First-principles data

crystal & symmetry & system & method & energy change upon CO adsorption on a metal or metalloid ion [eV] \\
\hline
NiGd$_{2}$BaO$_{5}$ & #71 & (010)-oriented surface & r²SCAN+U & -0.32 \\
beta-Sr$_{2}$SiO$_{4}$ & #14 & (10-1)-oriented surface & r²SCAN & -0.28 \\